First-principles data

Q: What does r²SCAN give for BaAu₅In [I4̄m2]?
A: The formation enthalpy is -0.5 eV per atom.